DFT results

At the r2SCAN+rVV10 level, a shorted capacitor of polar (Pca21) Hf0.5Zr0.5O2 (111) between Ir(111) electrodes (6 cation planes thick, ordered alloy, fcc Ir strained to fit the film, abrupt single-domain model, polarization counted from cubic fluorite, with 1/2 O added for each outermost cation at its top interface, polarized away from the top interface, at the interface that the polarization points away from) (remark: not checked against measurements) shows a 2D density of Zr(film)···Ir(electrode) close contacts of 6.6 per nm², a closest Zr(film)···Ir(electrode) contact of 3.62 Å and an average length of interfacial contacts between Zr atoms of the film and Ir atoms of the electrode of 3.65 Å.